Within rev-vdW-DF2, adsorbed COOH on chd-precovered (1.2 nm⁻²) Ru(10-15) (1.69 nm² cell, chd: 1,3-cyclohexadiene) is found to have a d_min(O–Ru), adsorbate O to surface Ru of 2.11 Å, a d_min(C–Ru), adsorbate C to surface Ru of 2.03 Å, a maximum O-C bond length within the adsorbate of 1.35 Å and an O–H bond length in the adsorbate of 0.98 Å.